DFT results

a-SiO2 with 4.1 surface OH sites per nm², band of the bend of OH bonded to Si (mixed with the motion of the slab's own bonds; one mode per cell) at the reacting site after the step O-H* + (O)2HfCl2* → (O)3HfCl* + HCl (earlier: HfCl4 binds at O-H and loses Cl as HCl, then the grafted group loses Cl as HCl to another O-H), simulation cell of 1.5 nm² by r2SCAN+rVV10 (remark: not checked against measurements; one small patch, and a learned potential made the glass; the product may have lower forms; less sure, as it couples to atoms that were held) => per-cell infrared absorption intensity for light polarized normal to the surface 40 km/mol
clean Si(111)-2×2 with adatoms, band of the bend of SiH bonded to three Si (2 modes per cell) at the reacting site after the step SiH2Cl2(g) → SiHCl2* + H* (at an adatom and the nearest rest atom (bare Si and bare Si)), 1.5 nm² cell by PBEsol (remark: the product may have lower forms) => intensity-weighted average harmonic wavenumber 589 1/cm
a-InGaZnO (In:Ga:Zn = 1:2:1), Ga atom (with a share of the trapped electrons; neighbours O at 1.91, 1.92 and 1.95 Å; nearest metal In at 2.67 Å; 1.71 Å from the defect) at an O vacancy with one H 3.5 Å away (charge -1; as H on metal; the missing O was bonded to 1 In and 2 Ga; the metals nearest to the vacant site are In at 1.5 Å, Ga at 1.7 Å, In at 2.6 Å, Ga at 2.9 Å and Ga at 3.2 Å) by LAK on r2SCAN geometries (remark: such values missed their lab check; a learned potential made the glass; metals trap two of the electrons, and in HSE06 such forms are almost never as stable as charge +1; the sign means little, as η is near 1) => ⁷¹Ga quadrupole coupling C_Q (eQV_zz/h) 26.9 MHz, ηQ 0.90
a-InGaZnO (In:Ga:Zn = 2:3:1), O atom (bonded to 2 Ga and 1 Zn at 1.83 to 1.96 Å), quenched structure 3, no defects by LAK on r2SCAN geometries (remark: such values missed their lab check; a learned potential made the glass) => ¹⁷O QCC (C_Q) 4.73 MHz
ordered Hf0.5Zr0.5O2 (space group Pc), Cr_Hf defect, total spin moment of 2 μB in the 0 charge state and 3 μB in the -1 charge state by DD-r2SCAN (remark: such values missed their lab check) => emission bandwidth at 0 K for electron capture by a center of charge 0 0.64 eV
Si0.5Ge0.5(100)-(2×1), with one Cl on each dimer atom, reacted C2H4 (inserted into a surface Ge-Si bond), coverage 0.82 per nm² by r2SCAN on r2SCAN+rVV10 geometries (remark: one random arrangement of the alloy; other products may be lower) => adsorbate-induced vacuum level shift relative to the adsorbate-free surface -0.35 eV
carbon-depositing step CCHCHCHCC* → CCHCHCHC* + C* on the (100) face of rhodium by harmonic transition-state theory on optB88-vdW//rev-vdW-DF2 (remark: the same calculation in rev-vdW-DF2 missed its lab check on barriers) => log10 of the forward rate constant in s⁻¹ at 200 °C 1.5, log10 of the forward rate constant in s⁻¹ at 300 °C 3.6, log10 of the forward rate constant in s⁻¹ at 400 °C 5.0, log10 of the reverse reaction rate per site in s⁻¹ at unit coverages and 300 °C -0.8
In3AlAs4 (space group P-43m), Ag on In's site, an ordered alloy by r2SCAN+rVV10 with HSE06 band edges (remark: a charge may not be stable) => zero-phonon energy for hole capture at a centre of charge -2 0.84 eV, lattice relaxation energy for hole capture by the -2 charge state 0.09 eV, 300 K emission peak width (FWHM) for capture of a VBM hole by the -2 charge state 0.16 eV
pristine Ir(111), ordered monolayer of the alcohol C4H10O (R-OH → RO* + ½ H2, R = butyl), 2-molecule cell, 4.49 molecules/nm² by rev-vdW-DF2 (remark: not checked against measurements) => bare-surface work function Φ0 5.79 eV
C2H5/Mo(110) with 1.7 preadsorbed C6H5C2H5 per nm², 1.75 nm² cell, PhEt: ethylbenzene by rev-vdW-DF2 (remark: the search may have missed a lower arrangement of the layer) => minimum bond length from adsorbed-species carbon to surface molybdenum 2.26 Å, minimum bond length from adsorbed-species hydrogen to surface molybdenum 2.09 Å, longest C-H bond length in the adsorbate 1.15 Å, intra-adsorbate C–C bond length 1.52 Å
adsorbed Mo monomer on ML 1T-ZrS2 by PBEsol (remark: the same calculation in r2SCAN+rVV10 missed its lab check on barriers; assumes that the spin changes freely along the path) => hopping diffusion barrier E_hop along the lowest-barrier direction 1.612 eV
hexagonal Ti (space group P63/mmc) by RPBE on rescaled r2SCAN geometries (remark: not checked against measurements) => bulk Sharvin conductance per unit area in the [11-20] direction at 300 K 0.620 ×10¹⁵ S/m²